First-principles data

USi3 [Pm-3m], (111) surface, 11.5 Å film by hybrid DFT (HSE06) -> density of states within about 0.2 eV of the Fermi energy 0.570 states/eV per atom
CoMnB$_{2}$(010) surface [Pmc2$_{1}$], film 7.9 angstroms in thickness by DFT (PBEsol) -> density of states within about 0.2 eV of the Fermi energy 0.661 states/eV per atom, spin polarisation in the vicinity of the Fermi level -47.32 %, largest local magnetic moment (spin contribution) 2.775 μ_B
Cr2Fe5 [I4/mmm] by DFT (PBEsol) -> density of states within about 0.2 eV of the Fermi energy 0.912 states/eV per atom, spin polarisation in the vicinity of the Fermi level 22.95 %, largest local magnetic moment (spin contribution) 2.338 μ_B
MnGeTe$_{3}$ [R$\bar{3}$], two-dimensional (2D) nanosheet, 1 monolayer by hybrid DFT (HSE06) -> density of states within about 0.2 eV of the Fermi energy 0.422 states/eV per atom, spin polarisation in the vicinity of the Fermi level 99.84 %, largest local magnetic moment (spin contribution) 4.436 μ_B
MgY5Sc4 [P4/mmm], (110) surface, 7.3 Å film by DFT (PBEsol) -> density of states within about 0.2 eV of the Fermi energy 2.247 states/eV per atom
ZnTi$_{2}$N, (10$\bar{1}$0) surface slab, ca. 13 Å thick, outermost titanium exchanged for zirconium by DFT (PBEsol) -> density of states within about 0.2 eV of the Fermi energy 0.587 states/eV per atom
Ta5RhPt4 [P4/mmm], (101) surface, 5.5 Å film by hybrid DFT (HSE06) -> density of states within about 0.2 eV of the Fermi energy 0.525 states/eV per atom
YFe4Ge2, (100) film, about 7 Å thick by hybrid DFT (HSE06) -> density of states within about 0.2 eV of the Fermi energy 0.456 states/eV per atom, spin polarisation in the vicinity of the Fermi level 4.38 %, largest local magnetic moment (spin contribution) 3.025 μ_B
D022 niobium trialuminide by DFT (PBEsol) -> density of states within about 0.2 eV of the Fermi energy 0.157 states/eV per atom, average Fermi velocity 2.985 10⁵ m/s
BaMg2AgSi [I4mm], (100) surface, 6.8 Å film by hybrid DFT (HSE06) -> density of states within about 0.2 eV of the Fermi energy 0.520 states/eV per atom
Sn$_{2}$AuPtSr(100) surface [P4/nmm], film 4.7 angstroms in thickness by DFT (PBEsol) -> density of states within about 0.2 eV of the Fermi energy 0.518 states/eV per atom
CuRh$_{5}$(110) surface [C2/m], film 10.2 angstroms in thickness by DFT (r2SCAN) -> density of states within about 0.2 eV of the Fermi energy 1.604 states/eV per atom
VAu [P21/m], (010) surface, 4.1 Å film by hybrid DFT (HSE06) -> density of states within about 0.2 eV of the Fermi energy 0.394 states/eV per atom
Pd$_{2}$LaBaSb$_{2}$(11$\bar{2}$0) surface [P$\bar{3}$m1], film 9.1 angstroms in thickness by DFT (r2SCAN) (remark: doubtful) -> density of states within about 0.2 eV of the Fermi energy 0.575 states/eV per atom
MnNbTaB$_{4}$(010) surface [Imm2], film 8.0 angstroms in thickness by DFT (PBEsol) -> density of states within about 0.2 eV of the Fermi energy 0.572 states/eV per atom, spin polarisation in the vicinity of the Fermi level -0.12 %, largest local magnetic moment (spin contribution) 2.318 μ_B
Pd$_{5}$Pt(11$\bar{2}$0) surface [P$\bar{6}$m2], film 8.2 angstroms in thickness by TM -> density of states within about 0.2 eV of the Fermi energy 2.313 states/eV per atom